[DFT-PBE] Li2ZrTeO6 [R3], +0.8% biaxial strain in the (0001) plane (remark: doubtful): refractive index difference n_e − n_o = 0.045